We ran HSE06 hybrid DFT on K2NaPbF8 (space group P2/m) and found that its size of the largest magnetic moment inside any fluorine atomic sphere is 0.48 μB.
We ran HSE06 hybrid DFT on CrVO3 (space group P1) and found that its size of the largest magnetic moment inside any chromium atomic sphere is 2.44 μB and its size of the largest magnetic moment inside any vanadium atomic sphere is 1.51 μB.
We ran HSE06 hybrid DFT on LiAg2PdCl6 (space group P1) and found that its size of the largest magnetic moment inside any palladium atomic sphere is 0.57 μB and its size of the largest magnetic moment inside any chlorine atomic sphere is 0.14 μB.
We ran HSE06 hybrid DFT on CrF₄ (chromium tetrafluoride) (space group #15) and found that its size of the largest magnetic moment inside any chromium atomic sphere is 1.56 μB.
We ran HSE06 hybrid DFT on AuSO₄ (gold(II) sulfate) (space group #15) and found that its size of the largest magnetic moment inside any gold atomic sphere is 0.57 μB.
When CuHPO₃·2H₂O (space group #14) is calculated with HSE06 hybrid DFT, the size of the largest magnetic moment inside any copper atomic sphere is 0.80 μB.
When Sr₂Mo₂O₅N (space group #47) is calculated with HSE06 hybrid DFT, the size of the largest magnetic moment inside any molybdenum atomic sphere is 0.80 μB.
When BaLa(BO₃)₂ (space group #148) is calculated with HSE06 hybrid DFT, the size of the largest magnetic moment inside any oxygen atomic sphere is 0.12 μB.
When lithium thallium iron chloride (LiTlFe₂Cl₈) (space group #12) is calculated with HSE06 hybrid DFT, the size of the largest magnetic moment inside any iron atomic sphere is 3.93 μB and the size of the largest magnetic moment inside any chlorine atomic sphere is 0.15 μB.
When YBr (space group R-3m) is calculated with HSE06 hybrid DFT, the size of the largest magnetic moment inside any yttrium atomic sphere is 0.15 μB.
When Rb2NiVS4 (space group Fddd) is calculated with HSE06 hybrid DFT, the size of the largest magnetic moment inside any nickel atomic sphere is 0.93 μB and the size of the largest magnetic moment inside any vanadium atomic sphere is 0.17 μB.
When PbVTeO₆ (space group #163) is calculated with HSE06 hybrid DFT, the size of the largest magnetic moment inside any vanadium atomic sphere is 0.80 μB.
When Tl2TaBr4Cl2 (space group C2/m) is calculated with HSE06 hybrid DFT, the size of the largest magnetic moment inside any tantalum atomic sphere is 0.53 μB.
When Ac3Be2CrO8 (space group P-3m1) is calculated with HSE06 hybrid DFT, the size of the largest magnetic moment inside any chromium atomic sphere is 2.42 μB.
We ran HSE06 hybrid DFT on cesium strontium iron bromide (CsSrFe₂Br₈) (space group #2) and found that its size of the largest magnetic moment inside any iron atomic sphere is 3.92 μB and its size of the largest magnetic moment inside any bromine atomic sphere is 0.16 μB.
When Ag6NiCl12 (space group R-3) is calculated with HSE06 hybrid DFT, the size of the largest magnetic moment inside any nickel atomic sphere is 1.68 μB.